First-principles data

SnGe2SSe5 [Cm, monoclinic], +2.4% biaxial strain parallel to (001) by PBEsol+D3(BJ) => calculated Eg 0.23 eV
TiNb11 [Cmmm, orthorhombic], under uniaxial strain of -2% in the [100] direction by HSE06 => calculated Eg 0.00 eV
ZrAs2O6F2 [P-3m1, trigonal], under uniaxial strain of +2.4% in the [0001] direction by HSE06+D3 => calculated Eg 5.90 eV
Sc2PdCu2 [I4/mmm, tetragonal] by r²SCAN => calculated Eg 0.00 eV
LaLiCdAs2 [P3m1, trigonal], -0.75% biaxial strain parallel to (0001) by HSE06 => calculated Eg 1.20 eV
K3Ag2AuAs2 [C2/m, monoclinic], -1.2% biaxial strain parallel to (001) by PBEsol => calculated Eg 0.76 eV
CuInTe2 [I-42d], -2.25% uniaxial strain along [001] by HSE06 => calculated Eg 1.02 eV; vs expt.: unstrained CuInTe2 (I-42d): band gap 0.96 eV (approximate)
Ag3POS3 [Cm, monoclinic], lattice fixed to that of Ag3POSe3 by HSE06 => calculated Eg 2.19 eV
Se (selenium) [C2221, orthorhombic], under uniaxial strain of -2% in the [010] direction by HSE12 => calculated Eg 1.91 eV; vs expt.: unstrained Se (hexagonal, P3121): band gap 1.74 eV (300 K)
TaPb2 [Fddd, orthorhombic], under uniaxial strain of +3% in the [010] direction by vdW-DF2 => calculated Eg 0.00 eV
Na8SF6 [R-3, rhombohedral], lattice fixed to that of Ag8SF6 by PBEsol => calculated Eg 2.93 eV
C2H6Br5SeTa [Cmc21] by DSH => calculated Eg 4.04 eV